1. AgHg₂GaSe₄ in I4̄2m: r²SCAN+rVV10 relative mass taken up as O₂ in the first step 2.7 %
2. CuInTeS in I2₁2₁2₁: r²SCAN+rVV10 relative mass taken up as O₂ in the first step 3.5 %
3. CuAlTeS in Cc: r²SCAN+rVV10 relative mass taken up as O₂ in the first step 1.3 %